First-principles data

PET-OMat-S (machine-learned potential) run on FeCo4 [No. 164] finished: ΔE_f = 0.03 eV per atom
r2SCAN-L run on Li2BaCd2Ge2 [No. 166] (remark: doubtful: it includes the strain energy of another functional's geometry) finished: ΔE_f = -0.45 eV per atom
HSE06 run on Hf2MoPd [No. 123] (remark: doubtful: it includes the strain energy of another functional's geometry) finished: ΔE_f = -0.49 eV per atom
SevenNet-l3i5 (machine-learned potential) run on La4Ti2N4TeS3 [Amm2] finished: ΔE_f = -1.77 eV per atom
mBEEF run on Ca2Au3Bi [No. 191] (remark: doubtful: it includes the strain energy of another functional's geometry) finished: ΔE_f = -0.77 eV per atom
PBEsol run on V2W2B3C [Cm] finished: ΔE_f = -0.47 eV per atom
r2SCAN+D3(BJ) run on TiSe2 [No. 166], 2D sheet, thickness 1 layer finished: ΔE_f = -1.21 eV per atom
SCAN run on Cs3Na3As2 [No. 166] (remark: doubtful: it includes the strain energy of another functional's geometry) finished: ΔE_f = -0.43 eV per atom
PBEsol run on ZrTi6Sn4 [No. 166] finished: ΔE_f = -0.47 eV per atom
HSE06+D3(BJ) run on GaAlSe3 [No. 12], 2D sheet, thickness 1 layer (remark: doubtful: it includes the strain energy of another functional's geometry) finished: ΔE_f = -0.66 eV per atom
PET-MAD-S 1.6 (machine-learned potential) run on InGaBSb3 [Imm2] finished: ΔE_f = 0.12 eV per atom
PBEsol run on Y3Pd3Ag2 [No. 193] finished: ΔE_f = -0.60 eV per atom
PBEsol run on Bi3SbW2O12 [Cm] finished: ΔE_f = -1.76 eV per atom
vdW-DF run on pyrochlore Sc2Si2O7 [No. 227] (remark: doubtful: it includes the strain energy of another functional's geometry) finished: ΔE_f = -3.26 eV per atom
LDA run on Y3AuZn2Al3 [No. 189] (remark: doubtful: it includes the strain energy of another functional's geometry) finished: ΔE_f = -0.63 eV per atom
optPBE-vdW run on MgCd3HgO5 [No. 8] finished: ΔE_f = -1.32 eV per atom
vdW-DF-cx run on Mg4Pd6SnPb [No. 12] (remark: doubtful: it includes the strain energy of another functional's geometry) finished: ΔE_f = -0.62 eV per atom
PBEsol run on Ca3PdGa3Ge2 [No. 189] finished: ΔE_f = -0.67 eV per atom
PBEsol run on YNi2Al2 [No. 139] finished: ΔE_f = -0.58 eV per atom
PET-OMat-S (machine-learned potential) run on PdNi2P [No. 63] finished: ΔE_f = -0.49 eV per atom
r2SCAN run on Ti4Fe4CoIr3In4 [P-43m] (remark: doubtful) finished: ΔE_f = -0.30 eV per atom
PBEsol run on HfNi2Te3 [C2/m] finished: ΔE_f = -0.46 eV per atom
PET-OMAD-S (machine-learned potential) run on V12Mo2SiGe [Fm-3] finished: ΔE_f = -0.19 eV per atom
MS1 run on LaLu3Al4O12 [No. 229] (remark: doubtful: it includes the strain energy of another functional's geometry) finished: ΔE_f = -3.28 eV per atom
rVV10 run on NpOI [No. 129] finished: ΔE_f = -2.52 eV per atom
PET-OMAD-S (machine-learned potential) run on Sc3RuPt2 [No. 123] finished: ΔE_f = -1.03 eV per atom
r2SCAN run on Ru3Pd3Al4Ga2 [No. 12] finished: ΔE_f = -0.78 eV per atom
PBEsol run on La6NO5 [No. 12] finished: ΔE_f = -2.72 eV per atom
PBEsol run on Pb3S2Se [No. 11] finished: ΔE_f = -0.54 eV per atom
HSE06 run on Ni2AuSn2 [No. 156] (remark: doubtful: it includes the strain energy of another functional's geometry) finished: ΔE_f = -0.24 eV per atom
PET-OMat-S+D3(BJ) (machine-learned potential) run on La8Te3S9 [No. 5] finished: ΔE_f = -2.02 eV per atom
PBEsol run on Mn2FePtNi4Pd4 [No. 1] finished: ΔE_f = -0.11 eV per atom